Simulation summary

scheelite-type barium molybdate, Zr_Mo, 1 in 4 | r2SCAN | calculated maximum bandgap in the neighbourhood of the Fermi energy: 3.082 eV | calculated E_LUMO − E_HOMO: 0.560 eV; vs experiment: undoped BaMoO4 (scheelite, I41/a): optical gap 4.47 eV (powder, ball-milled 30 min at 850 rpm, crystallite size 27 nm, UV-Vis absorption)
CsNa2TaS4 (cesium sodium tantalum sulfide) in I-42m, No. 121, (100) surface plane, 7.2 Å film | PET-MAD-S 1.6+D3(BJ) (machine-learned potential) | surface energy γ: 0.32 J/m^2
La2Rh4AgSb3 (lanthanum rhodium silver antimonide) in P-4m2, No. 115, La_Rh× (site 2 of 3), 30-atom cell, from the pure elements | r²SCAN+SOC (remark: doubtful: it includes the strain energy of another functional's geometry) | formation energy: 1.74 eV
Ta2Mn7FeCd2 intermetallic in Pm, No. 6 | MACE-MPA-0 (machine-learned potential) | atomic volume: 13.5 Å3/atom
CaAg2Sn intermetallic in Pmmn, No. 59, (100) surface plane, 12.2 Å film | v2-sregTM | DOS near E_F (about ±0.2 eV): 0.308 states/eV per atom
Bi2Sr2O2Te3 in C2/m, No. 12, Bi_Sr×, 27-atom cell, from the pure elements | SevenNet-l3i5 (machine-learned potential) | formation energy: 3.93 eV
BaCaMn2O5 in P4/mmm, Bi substituting for Ca, 1 in 4 | WC (remark: not the ground state) | DOS near E_F (about ±0.4 eV): 0.247 states/eV per atom | near-E_F spin polarization: 50.07 % | total spin moment per cell: 32.76 μB | largest single-site spin moment (m_max): 3.430 μB
Ga2InP2Sb in Cm, No. 8, (010) surface plane, 8.2 Å film | sX-LDA | VBM depth below vacuum: 5.53 eV
CaRuRhC2 (calcium ruthenium rhodium carbide) in I-4m2, No. 119, Pd_Ru, 1 in 5 | r2SCAN | DOS near E_F (about ±0.4 eV): 0.290 states/eV per atom
V3O7 in Pmmn, N substituting for O (site 1 of 3), 1 in 28 | rVV10 | ΔE_sub: 3.68 eV
nickel selenite (NiSeO3) in Pnma, No. 62, (100) surface plane, 5.8 Å film | PBEsol (remark: not the ground state) | conduction band minimum below the vacuum level: 6.03 eV
CuNi5Se8 in F-43m | MACE-MPA-0 (machine-learned potential) | B_0: 87 GPa
TaMo3W2Al2 intermetallic in I4mm, No. 107 | HSE06 | DOS near E_F (about ±0.4 eV): 0.513 states/eV per atom | VRH shear modulus G: 96.80 GPa | Young's modulus (Voigt–Reuss–Hill average): 255.9 GPa | frequency of the highest optical mode at Γ in the computed cell: 349.0 cm^-1 | formation energy referenced to the P4/mmm phases of Ta2WAl and Mo2WAl: 22.45 meV atom⁻¹ | ν_VRH: 0.322
Ti6AlGaC (titanium aluminum gallium carbide) in F-43m, No. 216 | SevenNet-l3i5 (machine-learned potential) | atomic volume: 15.6 Å3/atom
GaCa2GeAs in P21/m, No. 11, (010) surface plane, 8.3 Å film | HSE06 | VBM depth below vacuum: 3.89 eV
CrFeCo2 intermetallic in I-4m2, No. 119, (100) surface plane, 6.9 Å film | PBEsol (remark: doubtful) | DOS near E_F (about ±0.2 eV): 1.233 states/eV per atom | near-E_F spin polarization: -40.61 % | largest single-site spin moment (m_max): 2.672 μB
Ta4ScV7 in Cmm2, close pair | PET-OMat-S (machine-learned potential) | pair interaction energy (negative = attractive): -0.297 eV
Au3VSe4 (gold vanadium selenide) in P-43m, No. 215, Va_Au×, 32-atom cell, from the pure elements | HSE06 (remark: doubtful: it includes the strain energy of another functional's geometry) | formation energy: 0.05 eV
SrGaSi (strontium gallium silicide) in P-6m2, No. 187, (11-20) surface plane, 4.2 Å film | r2SCAN | work function: 3.43 eV
HgFr2F2Cl2 in I4/mmm, No. 139, (001) surface plane, 8.0 Å film | HISS | calculated E_g^dir: 5.773 eV
MoZrCN in P3, No. 143 | PBEsol | DOS near E_F (about ±0.4 eV): 0.470 states/eV per atom
Fe3PdNi6 in P21/m, (010) surface, 8.1 Å film | PET-OMat-S (machine-learned potential) | surface energy γ: 1.86 J/m^2
Nb3VO10 (niobium vanadium oxide) in Pm, No. 6 | HSE06+D3 | mean V–neighbor distance (5 nearest neighbors): 1.842 angstrom | mean Nb–neighbor distance (5 nearest neighbors): 1.952 angstrom
In6AlP5Sb2 in R3m | PBEsol | B_0: 59 GPa